DFT results

[DFT (PBEsol)] orthorhombic Al8Cu3Ti (space group No. 21): density of electronic states g(E) within roughly 0.4 eV on either side of the Fermi level = 0.414 states/eV per atom
[DFT (PBEsol)] monoclinic As3Nb5P3Ta (space group No. 8): density of electronic states g(E) within roughly 0.4 eV on either side of the Fermi level = 0.265 states/eV per atom
[PBEsol+D3] monoclinic Ag3Cu3Sn2 (space group No. 6), uniaxially strained by +1.6% along [001], zero transverse strain: density of electronic states g(E) within roughly 0.4 eV on either side of the Fermi level = 0.261 states/eV per atom
[r2SCAN+SOC] orthorhombic S4TiW (space group No. 74) (remark: doubtful: the average over energy may be far from the value at the Fermi level itself, and can even change the other way): density of electronic states g(E) within roughly 0.4 eV on either side of the Fermi level = 0.477 states/eV per atom
[SCAN] orthorhombic ordered WGe0.25Si1.75 (space group No. 38), at 8 gigapascals: density of electronic states g(E) within roughly 0.4 eV on either side of the Fermi level = 0.093 states/eV per atom
[DFT (PBEsol)] orthorhombic AlAsMg10 (space group No. 38), under uniaxial strain of +2.4% in the [010] direction: density of electronic states g(E) within roughly 0.4 eV on either side of the Fermi level = 0.396 states/eV per atom, tension-positive uniaxial stress = 1.155 GPa
[SCAN] orthorhombic Si8Ti3W (space group No. 38), lattice parameters set to Ti3WAl8 values: density of electronic states g(E) within roughly 0.4 eV on either side of the Fermi level = 0.638 states/eV per atom
[PBEsol+D3(BJ)] orthorhombic CuSSe (space group No. 29), biaxial ε∥ = +3%, (001) plane: density of electronic states g(E) within roughly 0.4 eV on either side of the Fermi level = 0.578 states/eV per atom
[DFT-LDA] Sn3Si5C4Ge4 (space group P3m1): density of electronic states g(E) within roughly 0.4 eV on either side of the Fermi level = 0.188 states/eV per atom
[DFT-LDA] orthorhombic Ge2O8SiW (space group No. 71), biaxial ε∥ = -2.4%, (001) plane: density of electronic states g(E) within roughly 0.4 eV on either side of the Fermi level = 0.217 states/eV per atom, E(ε) − E(0) = 22.19 meV atom⁻¹, mean in-plane stress σ∥ (positive = tensile) = -16.65 GPa
[DFT (PBE)] hexagonal Co6Ge6Hf (space group No. 191): density of electronic states g(E) within roughly 0.4 eV on either side of the Fermi level = 0.737 states/eV per atom
[RPBE] tetragonal Fe2MnNi9 (space group No. 123), under biaxial strain of +2.25% in the (001) plane, other dimensions fixed: density of electronic states g(E) within roughly 0.4 eV on either side of the Fermi level = 0.770 states/eV per atom, spin polarization P close to the Fermi level = -42.52 %, maximum spin magnetic moment on a single atom = 3.285 Bohr magnetons
[DFT (PBEsol)] Cd3S2Se (space group P2/m), -2.4% biaxial strain in the (001) plane: density of electronic states g(E) within roughly 0.4 eV on either side of the Fermi level = 0.112 states/eV per atom, E(ε) − E(0) = 9.544 meV atom⁻¹, mean in-plane stress σ∥ (positive = tensile) = -3.185 GPa
[DFT (PBEsol)] monoclinic Ge2Pd2PtTi (space group No. 10): density of electronic states g(E) within roughly 0.4 eV on either side of the Fermi level = 0.670 states/eV per atom
[GFN1-xTB (tight binding)] Ge6Si5C (space group P3m1), at 5 GPa: density of electronic states g(E) within roughly 0.4 eV on either side of the Fermi level = 0.093 states/eV per atom
[DFT (PBEsol)] Mn3PtN (space group R-3m), +3% biaxial strain in the (10-10) plane: density of electronic states g(E) within roughly 0.4 eV on either side of the Fermi level = 1.103 states/eV per atom, maximum spin magnetic moment on a single atom = 2.483 Bohr magnetons, mean in-plane stress σ∥ (positive = tensile) = 7.270 GPa
[DFT (PBE)] orthorhombic AgMgN (space group No. 62): density of electronic states g(E) within roughly 0.4 eV on either side of the Fermi level = 0.162 states/eV per atom
[r2SCAN meta-GGA] trigonal Mo2PtS8Ti (space group No. 156): density of electronic states g(E) within roughly 0.4 eV on either side of the Fermi level = 0.286 states/eV per atom
[rev-vdW-DF2] W2MoReSe8 (space group Pm): density of electronic states g(E) within roughly 0.4 eV on either side of the Fermi level = 0.302 states/eV per atom
[r2SCAN meta-GGA] monoclinic ordered Zr0.5Ti0.5N (space group No. 12), uniaxially strained by -4.5% along [001], zero transverse strain: density of electronic states g(E) within roughly 0.4 eV on either side of the Fermi level = 0.362 states/eV per atom, E(ε) − E(0) = 37.15 meV atom⁻¹, tension-positive uniaxial stress = -25.17 GPa
[optB88-vdW] orthorhombic Co5Rh (space group No. 25), lattice parameters set to Ru5Rh values: density of electronic states g(E) within roughly 0.4 eV on either side of the Fermi level = 1.359 states/eV per atom, spin polarization P close to the Fermi level = -60.63 %, maximum spin magnetic moment on a single atom = 1.861 Bohr magnetons
[r2SCAN meta-GGA] La2Pd2ZnSn (space group Pc), +2.4% biaxial strain in the (100) plane, other dimensions held: density of electronic states g(E) within roughly 0.4 eV on either side of the Fermi level = 0.606 states/eV per atom, E(ε) − E(0) = 11.41 meV atom⁻¹, mean in-plane stress σ∥ (positive = tensile) = 2.971 GPa
[r2SCAN+rVV10] tetragonal Al6Ni2PtRh3 (space group No. 99), under biaxial strain of -2.25% in the (001) plane, other dimensions fixed: density of electronic states g(E) within roughly 0.4 eV on either side of the Fermi level = 0.338 states/eV per atom, E(ε) − E(0) = 18.22 meV atom⁻¹, mean in-plane stress σ∥ (positive = tensile) = -10.68 GPa
[DFT-LDA] spinel Ni3O4: density of electronic states g(E) within roughly 0.4 eV on either side of the Fermi level = 0.587 states/eV per atom